MgRh3Al2 (space group P4/mmm) / r2SCAN / elastic stiffness C11 328 GPa / elastic stiffness C12 112 GPa / elastic stiffness C13 106 GPa / elastic stiffness C33 290 GPa / elastic stiffness C44 108 GPa / elastic stiffness C66 107 GPa
Sc2InS (space group R3m) / r2SCAN / elastic stiffness C11 135 GPa / elastic stiffness C12 40.0 GPa / elastic stiffness C13 55.2 GPa / elastic stiffness C33 149 GPa / elastic stiffness C44 52.3 GPa / elastic stiffness C14 -5.5 GPa
Ba7Ir12B12 (space group R-3m) / r2SCAN / elastic stiffness C11 163 GPa / elastic stiffness C12 95.6 GPa / elastic stiffness C13 76.7 GPa / elastic stiffness C33 222 GPa / elastic stiffness C44 63.2 GPa / elastic stiffness C14 18.9 GPa
Sc8MgZr2 (space group C2/m) / r2SCAN / elastic stiffness C44 47.9 GPa / elastic stiffness C55 20.0 GPa / elastic stiffness C66 47.3 GPa / elastic stiffness C15 -10.5 GPa / elastic stiffness C25 0.0 GPa / elastic stiffness C35 11.3 GPa
Ni3PdGa3Al (space group R3) / r2SCAN / elastic stiffness C15 -1.5 GPa
B20 PtAl (space group P213) / r2SCAN / elastic stiffness C11 323 GPa / elastic stiffness C12 145 GPa / elastic stiffness C44 80.0 GPa
Ca2Ta2VO8 (space group C2/c) / r²SCAN+U / elastic stiffness C11 156 GPa / elastic stiffness C12 104 GPa / elastic stiffness C13 81.0 GPa / elastic stiffness C22 202 GPa / elastic stiffness C23 112 GPa / elastic stiffness C33 264 GPa
CoPd2 (space group I4/mmm) / r2SCAN / elastic stiffness C11 314 GPa / elastic stiffness C12 89.3 GPa / elastic stiffness C13 136 GPa / elastic stiffness C33 241 GPa / elastic stiffness C44 93.3 GPa / elastic stiffness C66 32.1 GPa
Sn(SO4)2 (space group P2_1/c) / r2SCAN / elastic stiffness C46 5.2 GPa
CoTi2S4 (space group C2/m) / r2SCAN / elastic stiffness C11 170 GPa / elastic stiffness C12 55.5 GPa / elastic stiffness C13 30.7 GPa / elastic stiffness C22 180 GPa / elastic stiffness C23 32.4 GPa / elastic stiffness C33 163 GPa
C6H10CoO6 (space group C2/c) / r²SCAN+U+rVV10 / elastic stiffness C44 21.6 GPa / elastic stiffness C55 23.2 GPa / elastic stiffness C66 18.0 GPa / elastic stiffness C15 17.9 GPa / elastic stiffness C25 -2.0 GPa / elastic stiffness C35 14.6 GPa
NaFeCl4 (space group P2_12_12_1) / r²SCAN+U+rVV10 / elastic stiffness C11 29.3 GPa / elastic stiffness C12 12.4 GPa / elastic stiffness C13 11.2 GPa / elastic stiffness C22 26.3 GPa / elastic stiffness C23 10.4 GPa / elastic stiffness C33 24.5 GPa
Gd2Ge2O7 (space group P1) / r2SCAN / elastic stiffness C24 -19.8 GPa / elastic stiffness C25 -9.0 GPa / elastic stiffness C26 -2.8 GPa / elastic stiffness C34 16.3 GPa / elastic stiffness C35 2.0 GPa / elastic stiffness C36 -2.7 GPa
Fe3CrSn2(PO4)6 (space group R3) / r²SCAN+U / elastic stiffness C15 3.4 GPa
Sr3Mg2P4 (space group C2/m) / r2SCAN / elastic stiffness C11 115 GPa / elastic stiffness C12 24.0 GPa / elastic stiffness C13 20.0 GPa / elastic stiffness C22 107 GPa / elastic stiffness C23 35.0 GPa / elastic stiffness C33 96.5 GPa
Ti3PO2 (space group P-3m1) / r2SCAN / elastic stiffness C11 243 GPa / elastic stiffness C12 104 GPa / elastic stiffness C13 129 GPa / elastic stiffness C33 270 GPa / elastic stiffness C44 117 GPa / elastic stiffness C14 34.2 GPa
CeCo2Ge2 (space group I4/mmm) / r2SCAN / elastic stiffness C11 199 GPa / elastic stiffness C12 61.0 GPa / elastic stiffness C13 74.9 GPa / elastic stiffness C33 181 GPa / elastic stiffness C44 67.7 GPa / elastic stiffness C66 67.6 GPa
Ba8Rh3Ag (space group R-3m) / r²SCAN+rVV10 / elastic stiffness C11 30.2 GPa / elastic stiffness C12 11.8 GPa / elastic stiffness C13 8.8 GPa / elastic stiffness C33 10.9 GPa / elastic stiffness C44 5.2 GPa / elastic stiffness C14 1.6 GPa
Mg2Mn3O7 (space group P-1) / r²SCAN+U / elastic stiffness C45 15.2 GPa / elastic stiffness C46 -11.8 GPa / elastic stiffness C56 1.9 GPa
Cu5AlGe (space group P4/mmm) / r2SCAN / elastic stiffness C11 188 GPa / elastic stiffness C12 79.7 GPa / elastic stiffness C13 123 GPa / elastic stiffness C33 154 GPa / elastic stiffness C44 78.4 GPa / elastic stiffness C66 35.8 GPa
C20H16N2O2 (space group P-1) / r²SCAN+rVV10 / elastic stiffness C44 12.2 GPa / elastic stiffness C55 17.7 GPa / elastic stiffness C66 11.9 GPa / elastic stiffness C14 -6.3 GPa / elastic stiffness C15 11.1 GPa / elastic stiffness C16 -7.5 GPa
NaMo6Cl13 (space group P-1) / r²SCAN+U+rVV10 / elastic stiffness C44 13.1 GPa / elastic stiffness C55 11.3 GPa / elastic stiffness C66 10.7 GPa / elastic stiffness C14 -1.7 GPa / elastic stiffness C15 0.0 GPa / elastic stiffness C16 -0.6 GPa
Y5Sc4Al4 (space group C2/m) / r2SCAN / elastic stiffness C11 102 GPa / elastic stiffness C12 50.4 GPa / elastic stiffness C13 22.5 GPa / elastic stiffness C22 100 GPa / elastic stiffness C23 41.4 GPa / elastic stiffness C33 110 GPa
Mg5RhPt6 (space group Immm) / r2SCAN / elastic stiffness C44 85.9 GPa / elastic stiffness C55 108 GPa / elastic stiffness C66 88.8 GPa